DFT results

Q: What does HSE06 give for La15InSi24O72 in P1?
A: The calculated electronic band gap Eg with SOC included is 5.86 eV.

Task: estimate the r²SCAN result for FeO6Sr2Ta in P2_1/c.
Answer: enthalpy of formation -2.9 eV per atom

Task: estimate the r²SCAN result for Pd6SbSnTe in I4mm.
Answer: enthalpy of formation -0.4 eV per atom

Q: What does r²SCAN give for a dilute Se solute in ScC in Pnma?
A: The solution energy of Se on the C site is 0.16 eV, the solution energy of Se on the C site at saturation is 3.61 eV and the relaxation volume of Se on the C site is 13.4 Å³.

Task: estimate the r²SCAN+U ΔSCF, scaled to measurement result for F6Rb3Y in I4/mmm.
Answer: estimated lowest 4f→5d absorption energy of Ce³⁺ 4.08 eV

Task: estimate the r²SCAN+U result for pyrochlore yttrium dititanate.
Answer: enthalpy of formation -3.7 eV per atom
In the lab, it shows a formation enthalpy of -3874 kJ/mol, or -3.65 eV/atom (298 K).

Q: What does HSE06 give for Ca18Ga17BSe18S27 in P3m1?
A: The calculated electronic band gap Eg with SOC included is 1.80 eV.

Task: estimate the HSE06 result for InLiO6Si2 clinopyroxene.
Answer: magnetization M 0.0 μ_B/atom